Computed values

formula  symmetry  theory  remark  result  observed
RbLiHfF6  P312  DFT (PBEsol)  -  elastic modulus C33 33.80 GPa; elastic modulus C44 11.93 GPa; Poisson's ratio from the Hill-averaged bulk and shear moduli 0.300; polycrystalline longitudinal sound velocity 3.101 km/s; polycrystalline shear wave velocity 1.657 km/s; Debye characteristic temperature from elastic data 213.7 K  -
CoAl2  Fm-3m  SCAN  -  volume 14.5 Å3/atom  -
alpha-magnesium hydride  -  HSE06 hybrid DFT  doubtful: it includes the strain energy of another functional's geometry  formation enthalpy -0.22 eV atom⁻¹  formation enthalpy -75.3 kJ/mol (rutile)
Rb2LuGaBr6  R-3  PET-OMAD-S (machine-learned potential)  doubtful: the cell is unstable against strain in DFT  incompressibility 18 GPa  -